monoclinic TlPdNpS3 (P21/m); r²SCAN+rVV10; Fermi-level density of states g(E_F) in the presence of SOC 0.21 per eV per atom
orthorhombic EuPdPb2 (Cmcm); r²SCAN; Fermi-level density of states g(E_F) in the presence of SOC 0.58 per eV per atom
hexagonal Ca5Sb3 (P63/mcm); r²SCAN+rVV10; Fermi-level density of states g(E_F) in the presence of SOC 0.09 per eV per atom
monoclinic Y6CuTe5 (C2/m); r²SCAN+rVV10; Fermi-level density of states g(E_F) in the presence of SOC 0.29 per eV per atom
tetragonal Ba2AgAu4Sn3 (P-4m2); r²SCAN; Fermi-level density of states g(E_F) in the presence of SOC 0.39 per eV per atom
tetragonal MoIrZn2 (P4mm); r²SCAN; Fermi-level density of states g(E_F) in the presence of SOC 0.37 per eV per atom
orthorhombic MnAg5Au6 (Immm); r²SCAN; Fermi-level density of states g(E_F) in the presence of SOC 0.30 per eV per atom
monoclinic ordered Y3SbTe1.5S0.5 (C2/m); r²SCAN+rVV10; Fermi-level density of states g(E_F) in the presence of SOC 0.30 per eV per atom
orthorhombic SrCaAgAu (Amm2); r²SCAN; Fermi-level density of states g(E_F) in the presence of SOC 0.61 per eV per atom
orthorhombic Y2FeIr2 (Immm); r²SCAN; Fermi-level density of states g(E_F) in the presence of SOC 0.58 per eV per atom; cohesive energy with SOC 5.81 eV per atom
orthorhombic YMg2ZnSn2 (Pmc21); r²SCAN; Fermi-level density of states g(E_F) in the presence of SOC 0.37 per eV per atom
orthorhombic ZrTi2Te (Cmcm); r²SCAN; Fermi-level density of states g(E_F) in the presence of SOC 0.70 per eV per atom
tetragonal Hf4NbPd3 (P4/mmm); r²SCAN; Fermi-level density of states g(E_F) in the presence of SOC 0.98 per eV per atom
breithauptite (NiSb) (P63/mmc); r²SCAN; Fermi-level density of states g(E_F) in the presence of SOC 0.43 per eV per atom
tetragonal Fe2Pt3Cu (P4/mmm); r²SCAN; Fermi-level density of states g(E_F) in the presence of SOC 0.60 per eV per atom; cohesive energy with SOC 5.04 eV per atom
MnCoSn (Pmmn); r²SCAN; Fermi-level density of states g(E_F) in the presence of SOC 0.37 per eV per atom
tetragonal BaIrN (P42/mmc); r²SCAN; Fermi-level density of states g(E_F) in the presence of SOC 0.33 per eV per atom
orthorhombic TiTa2Ge6 (C222); r²SCAN; Fermi-level density of states g(E_F) in the presence of SOC 0.23 per eV per atom
orthorhombic CaMgPtSn (Cmc21); r²SCAN; Fermi-level density of states g(E_F) in the presence of SOC 0.37 per eV per atom
orthorhombic Ta4Mo3Pt (Pmmm); r²SCAN; Fermi-level density of states g(E_F) in the presence of SOC 0.49 per eV per atom
tetragonal La2Pt4AuAs3 (P-4m2); r²SCAN; Fermi-level density of states g(E_F) in the presence of SOC 0.46 per eV per atom
La4Cd2TlIn (R-3m); r²SCAN; Fermi-level density of states g(E_F) in the presence of SOC 0.55 per eV per atom
SrCu4Sn12 (Im-3); r²SCAN; Fermi-level density of states g(E_F) in the presence of SOC 0.40 per eV per atom
Ra2PdO4 (I4/mmm); r²SCAN; Fermi-level density of states g(E_F) in the presence of SOC 0.47 per eV per atom